Al4TeSe2S (P3m1) | DFT (LDA) | hole effective mass (harmonic mean over directions): 0.303 m_e
Pb5Sn2S5Se2 (R3m), -1.5% isotropic strain within the (10-10) plane | PET-OMAD-S (machine-learned potential) | atomic volume: 25.6 Å³/atom
monoclinic rubidium tantalate | HSE06@PBE | calculated bandgap energy: 5.40 eV
monoclinic gallium oxide, +4.5% [100] uniaxial strain, lateral dimensions fixed | HSE06@PBE | calculated E_g^dir: 3.617 eV; vs experiment: unstrained Ga2O3 (β, C2/m): smallest direct gap = 4.9 eV (ARPES)
La3Ni4Si4 (Immm) | DFT-PBE | density of states N(E) averaged over approximately E_F ± 0.4 eV: 0.785 states/eV per atom
Co2PtNiSi4 (Pm) | DFT-PBEsol | atomic volume: 12.4 Å³/atom
MnVAs2Br2 (Pm) | DFT-PBEsol | largest on-site spin moment: 2.946 μ_B
Fe2CoNi (P4/mmm) | MEAM (force field) (remark: without LO-TO splitting) | top zone-centre optical mode: 282 cm⁻¹